Calculated properties

Within PBEsol (partly with r2SCAN force constants) + T-matrix, the Zn(i) defect in 4H-SiC (4H structure, charge-neutral) (remark: not checked against measurements; from a small supercell, whose images affect the defect strongly) is found to have a lowest phonon resonance frequency (sharp or broad resonance) in the scattering phase shifts of 2.7 THz. Within HSE06 (partly with r2SCAN force constants) + T-matrix, the P(i) defect in β-Si3N4 (net charge: +2, unpaired electrons: 1) (remark: not checked against measurements; the defect's scattering is probably a little low; a charged defect's resonance can depend on the cell's size; leaves out scattering by the defect's spin or reorientation; this method makes the pure crystal's conductivity far too high) is found to have a lowest phonon resonance frequency (sharp or broad resonance) in the scattering phase shifts of 4.2 THz. Within r2SCAN + T-matrix, Zn on Sn's site in rutile SnO2 (P42/mnm) (charge -2) (remark: not checked against measurements; the defect's scattering is probably a little low; a charged defect's resonance can depend on the cell's size; the change in the bonds probably reaches beyond the atoms calculated) is found to have a lowest phonon resonance frequency (sharp or broad resonance) in the scattering phase shifts of 4.8 THz. Within r2SCAN + T-matrix, the Sr(Al) defect in α-Al2O3 (q = -1, Sr displaced from the lattice site after relaxation) (remark: not checked against measurements; the defect's scattering is probably a little low; a charged defect's resonance can depend on the cell's size) is found to have a lowest phonon resonance frequency (sharp or broad resonance) in the scattering phase shifts of 3.8 THz. C on Mg's site in MgO (Fm-3m) (charge +2, C relaxed off the site) was studied in HSE06 (partly with r2SCAN force constants) + T-matrix (remark: not checked against measurements; the defect's scattering is probably a little low; a charged defect's resonance can depend on the cell's size), where its lowest phonon resonance frequency (sharp or broad resonance) in the scattering phase shifts equals 5.6 THz. The B(i) defect in wurtzite AlN (P6_3mc) (net charge +3 e) was studied in PBEsol (partly with r2SCAN force constants) + T-matrix (remark: not checked against measurements; the defect's scattering is probably a little low; a charged defect's resonance can depend on the cell's size; from a small supercell, whose images affect the defect strongly), where its lowest phonon resonance frequency (sharp or broad resonance) in the scattering phase shifts equals 4.9 THz. Within PBEsol (partly with r2SCAN force constants) + T-matrix, the Cl(P) defect in zinc-blende GaP (neutral charge state, relaxed off-site Cl configuration) (remark: not checked against measurements; rough, as an atom is too loosely held to be harmonic) is found to have a lowest phonon resonance frequency (sharp or broad resonance) in the scattering phase shifts of 1.6 THz. The Na(i) defect in zinc-blende GaAs (net charge +1 e) was studied in PBEsol (partly with r2SCAN force constants) + T-matrix (remark: not checked against measurements; the defect's scattering is probably a little low; a charged defect's resonance can depend on the cell's size), where its lowest phonon resonance frequency (sharp or broad resonance) in the scattering phase shifts equals 3.4 THz.